DFT results

* Y2CoGa8 (P4/mmm, No. 123): PBE density of states within about 0.4 eV of the Fermi energy 0.359 states/eV per atom
* IrPtPd2Si4 (Pm, No. 6), neutral O interstitial (O_i), supercell size: 32 atoms: PBEsol density of states within about 0.4 eV of the Fermi energy 0.205 states/eV per atom
* spinel Fe2MnO4 (Fd-3m): PBE (remark: not the ground state; doubtful) density of states within about 0.4 eV of the Fermi energy 1.020 states/eV per atom, near-E_F spin polarization -5.86 %
* Na3AgIn2 (Fd-3m, No. 227), neutral antisite Na on the In sublattice (Na_In), supercell size: 24 atoms: LDA density of states within about 0.4 eV of the Fermi energy 0.355 states/eV per atom
* ordered Nb0.5Ta0.5MoS4 (P-6m2, No. 187), neutral antisite S on the Mo sublattice (S_Mo), supercell size: 36 atoms: r²SCAN density of states within about 0.4 eV of the Fermi energy 0.393 states/eV per atom
* Ti2NbAl8 (Cm): LDA density of states within about 0.4 eV of the Fermi energy 0.461 states/eV per atom
* RuPd2NiGe2 (P4/nmm, No. 129): PBE density of states within about 0.4 eV of the Fermi energy 0.640 states/eV per atom
* YCI, Cl substituting for C in a sheet, 12.5% Cl: PBE density of states within about 0.4 eV of the Fermi energy 0.280 states/eV per atom